Calculated properties

Calculations on monoclinic Hg2Cd2Mg2Te3S3 in C2 with r²SCAN yield a mean electron mass of 0.13 electron masses.
With GGA-PBEsol, we obtain for monoclinic Pb2ZrSrO7 in C2 a mean electron mass of 0.35 electron masses.
With r²SCAN, we obtain for tetragonal ZnNa2SiTe4 in I-4 a mean electron mass of 1.31 electron masses.
Calculations on orthorhombic LuGeNO2 in Imma with r²SCAN yield a mean electron mass of 0.76 electron masses.
With GGA-PBEsol, we obtain for tetragonal Cs4OI2 in I4/mmm a mean electron mass of 0.35 electron masses.
Calculations on orthorhombic Al2Ga3As4Sb in Imm2 with WC yield a mean electron mass of 0.04 electron masses.
Calculations on monoclinic Mg3ZnSeTe2S in Pm with GGA-PBEsol yield a mean electron mass of 0.17 electron masses.
With mBJ, we obtain for HfSn3S5Se3 in R3m a mean electron mass of 0.47 electron masses.
Calculations on HfSnPtSe6 in R3 with HSE06+D3(BJ) yield a mean electron mass of 1.22 electron masses.
With r2SCAN-L, we obtain for trigonal In3Al3P4As2 in P3m1 (remark: doubtful) a mean electron mass of 0.12 electron masses.
Calculations on monoclinic GaSb2BP4 in Pm with WC yield a mean electron mass of 0.32 electron masses.
Calculations on cubic Sn6SiO8 in F-43m with WC yield a mean electron mass of 0.45 electron masses.
Calculations on CsGeAs in P3m1 with SCAN+rVV10 (remark: doubtful: the gap is so narrow that the bands may be inverted) yield a mean electron mass of 0.16 electron masses.
Calculations on cubic Mg3CaSe4 in Pm-3m with TASK yield a mean electron mass of 0.34 electron masses.
Calculations on cubic FeNbP in F-43m with TASK yield a mean electron mass of 0.28 electron masses.
Calculations on Al8P7As in P3m1 with LDA yield a mean electron mass of 0.33 electron masses.
With GGA-PBEsol, we obtain for triclinic GaAlIn2S4 in P1 a mean electron mass of 0.23 electron masses.
With GGA-PBEsol, we obtain for orthorhombic Zn3MgSTeSe2 in Pmm2 a mean electron mass of 0.12 electron masses.
With r²SCAN, we obtain for monoclinic Hg3ZnMg2Se3Te3 in Cm a mean electron mass of 0.06 electron masses.
Calculations on Ca5STe4 in I-4m2 with LDA yield a mean electron mass of 0.43 electron masses.
With LDA, we obtain for monoclinic ordered MgAs0.5P1.5 in C2 a mean electron mass of 0.16 electron masses.
With optB86b-vdW, we obtain for K2ScSbTe2S2 in P2/m a mean electron mass of 0.39 electron masses.
Calculations on orthorhombic Al6P3As2Sb in Pmm2 with r²SCAN yield a mean electron mass of 0.31 electron masses.
Calculations on MgYScHfO6 in R3 with r²SCAN (remark: doubtful) yield a mean electron mass of 1.41 electron masses.